DFT results

r²SCAN+rVV10 predicts that C10H16BrN3 (Cc) has a bandgap pressure coefficient αP of -82.2 meV/GPa, a theoretical ∂Eg/∂(ln V) of 0.87 eV, a theoretical derivative of the smallest direct gap with respect to ln V of 0.73 eV and an incompressibility K of 10.6 GPa.
DFT (r2SCAN) predicts that Sr2Pb2EuCu3O8 (P4/mmm) has a bandgap pressure coefficient αP of -3.9 meV/GPa, a theoretical ∂Eg/∂(ln V) of 0.43 eV, a volume scaling exponent of the magnetic moment of 0.12 and an incompressibility K of 111 GPa.
DFT (r2SCAN) gives Ba5Ta2O9Cl2 (P6_3/mmc) a bandgap pressure coefficient αP of 1.7 meV/GPa, a theoretical ∂Eg/∂(ln V) of -0.10 eV, a theoretical derivative of the smallest direct gap with respect to ln V of -0.10 eV and an incompressibility K of 55.3 GPa.
DFT (r2SCAN) predicts that HgAs2O6 (P-31m) has a bandgap pressure coefficient αP of 30.2 meV/GPa, a theoretical ∂Eg/∂(ln V) of -4.07 eV, a theoretical derivative of the smallest direct gap with respect to ln V of -7.84 eV and an incompressibility K of 135 GPa.
DFT (r2SCAN) predicts that RbCr5S8 (C2/m) has a bandgap pressure coefficient αP of -44.1 meV/GPa, a theoretical ∂Eg/∂(ln V) of 2.71 eV, a theoretical derivative of the smallest direct gap with respect to ln V of 2.82 eV, a volume scaling exponent of the magnetic moment of 0.37 and an incompressibility K of 61.5 GPa.
DFT (r2SCAN) gives RbAtF2 (R-3m) a bandgap pressure coefficient αP of -106 meV/GPa, a theoretical ∂Eg/∂(ln V) of 1.72 eV, a theoretical derivative of the smallest direct gap with respect to ln V of 1.62 eV and an incompressibility K of 16.2 GPa.
r²SCAN+rVV10 gives Na3SmBr6 (R-3) (remark: 4f levels left out) a bandgap pressure coefficient αP of -21.8 meV/GPa, a theoretical ∂Eg/∂(ln V) of 0.39 eV, a theoretical derivative of the smallest direct gap with respect to ln V of -0.08 eV and an incompressibility K of 18.1 GPa.
r²SCAN+U gives Li3FeF6 (Pna21) a bandgap pressure coefficient αP of -10.9 meV/GPa, a theoretical ∂Eg/∂(ln V) of 0.66 eV, a theoretical derivative of the smallest direct gap with respect to ln V of -0.86 eV, a volume scaling exponent of the magnetic moment of 0.00 and an incompressibility K of 60.2 GPa.
DFT (r2SCAN) gives Ba2Cu2Cd2S5 (C2/m) a bandgap pressure coefficient αP of 78.0 meV/GPa, a theoretical ∂Eg/∂(ln V) of -3.74 eV, a theoretical derivative of the smallest direct gap with respect to ln V of -3.74 eV and an incompressibility K of 47.9 GPa.
DFT (r2SCAN) gives NaScSi2O6 pyroxene a bandgap pressure coefficient αP of 33.8 meV/GPa, a theoretical ∂Eg/∂(ln V) of -3.71 eV, a theoretical derivative of the smallest direct gap with respect to ln V of -3.68 eV and an incompressibility K of 110 GPa.
r²SCAN+U predicts that BaDyFe4O7 (P2_1) (remark: 4f levels left out; 4f moments left out) has a bandgap pressure coefficient αP of -15.2 meV/GPa, a theoretical ∂Eg/∂(ln V) of 1.76 eV, a theoretical derivative of the smallest direct gap with respect to ln V of 1.25 eV, a volume scaling exponent of the magnetic moment of 0.11 and an incompressibility K of 116 GPa.
DFT (r2SCAN) gives MnCr2GeSe6 (R3) a bandgap pressure coefficient αP of 1.6 meV/GPa, a theoretical ∂Eg/∂(ln V) of -0.12 eV, a volume scaling exponent of the magnetic moment of 0.49 and an incompressibility K of 74.5 GPa.
r²SCAN+U gives CrGeSbO6 (P42nm) a bandgap pressure coefficient αP of 30.6 meV/GPa, a theoretical ∂Eg/∂(ln V) of -7.04 eV, a theoretical derivative of the smallest direct gap with respect to ln V of -7.44 eV, a volume scaling exponent of the magnetic moment of 0.15 and an incompressibility K of 230 GPa.
DFT (r2SCAN) predicts that Ca6PdO8 (Fm-3m) has a bandgap pressure coefficient αP of 1.9 meV/GPa, a theoretical ∂Eg/∂(ln V) of -0.22 eV, a theoretical derivative of the smallest direct gap with respect to ln V of -0.22 eV and an incompressibility K of 113 GPa.
DFT (r2SCAN) gives CdThMo3O12 (P6_3/m) a bandgap pressure coefficient αP of 18.9 meV/GPa, a theoretical ∂Eg/∂(ln V) of -0.65 eV and an incompressibility K of 34.2 GPa.
DFT (r2SCAN) predicts that zinc selenite (ZnSeO3) (P2_1/c) has a bandgap pressure coefficient αP of -21.2 meV/GPa, a theoretical ∂Eg/∂(ln V) of 0.97 eV, a theoretical derivative of the smallest direct gap with respect to ln V of 1.14 eV and an incompressibility K of 45.6 GPa.
r²SCAN+U predicts that V2OF5 (P1) has a bandgap pressure coefficient αP of 10.6 meV/GPa, a theoretical ∂Eg/∂(ln V) of -0.26 eV, a theoretical derivative of the smallest direct gap with respect to ln V of -0.22 eV, a volume scaling exponent of the magnetic moment of 0.03 and an incompressibility K of 24.6 GPa.
DFT (r2SCAN) predicts that ordered Ba0.2Sr0.4Ca0.4F2 (I4/mmm) has a bandgap pressure coefficient αP of 30.8 meV/GPa, a theoretical ∂Eg/∂(ln V) of -2.33 eV and an incompressibility K of 75.7 GPa.
DFT (r2SCAN) predicts that Mg2TaPt3Sb3 (Cc) has a bandgap pressure coefficient αP of 45.4 meV/GPa, a theoretical ∂Eg/∂(ln V) of -5.53 eV, a theoretical derivative of the smallest direct gap with respect to ln V of -5.53 eV and an incompressibility K of 122 GPa.
r²SCAN+rVV10 predicts that FrIBr2 (R-3m) has a bandgap pressure coefficient αP of -73.1 meV/GPa, a theoretical ∂Eg/∂(ln V) of 1.02 eV, a theoretical derivative of the smallest direct gap with respect to ln V of 0.52 eV and an incompressibility K of 13.9 GPa.
r²SCAN+rVV10 gives C12H6KN4O2S (P2_1/m) a bandgap pressure coefficient αP of -122 meV/GPa, a theoretical ∂Eg/∂(ln V) of 1.80 eV, a theoretical derivative of the smallest direct gap with respect to ln V of 0.55 eV, a volume scaling exponent of the magnetic moment of 0.03 and an incompressibility K of 14.8 GPa.
r²SCAN+rVV10 gives Nd3CuGeSe7 (P6_3) (remark: 4f levels left out) a bandgap pressure coefficient αP of -12.6 meV/GPa, a theoretical ∂Eg/∂(ln V) of 0.78 eV, a theoretical derivative of the smallest direct gap with respect to ln V of 0.73 eV and an incompressibility K of 62.2 GPa.
DFT (r2SCAN) gives Mg7Al22O40 (Cm) a bandgap pressure coefficient αP of 40.3 meV/GPa, a theoretical ∂Eg/∂(ln V) of -8.20 eV, a theoretical derivative of the smallest direct gap with respect to ln V of -8.15 eV and an incompressibility K of 204 GPa.
r²SCAN+rVV10 gives Ba2Sb3 (P21/c) a bandgap pressure coefficient αP of -29.2 meV/GPa, a theoretical ∂Eg/∂(ln V) of 0.94 eV, a theoretical derivative of the smallest direct gap with respect to ln V of 0.83 eV and an incompressibility K of 32.3 GPa.